1. m-hafnia, nearest-neighbor Y_Hf–Y_Hf pair, charge -1, spin 1/2, about C1 symmetry, nucleus: O with 3 Hf at 2.05 to 2.16 Å, 2.63 Å from the atom with the most spin: HSE06 (remark: a lower, rearranged state exists) principal ¹⁷O hyperfine value (smallest in size) -1.15 MHz, principal ¹⁷O hyperfine value (middle in size) -1.62 MHz, principal ¹⁷O hyperfine value (largest in size) -48.3 MHz, core-polarization part of the isotropic ¹⁷O hyperfine coupling 13.2 MHz